DFT results

According to SG4, wurtzite ZnS (+1.5% shear strain between [0001] and [1-100]) has a static dielectric constant of 8.8. Experimentally, unstrained ZnS (ZnS type) has a static permittivity of 8.3.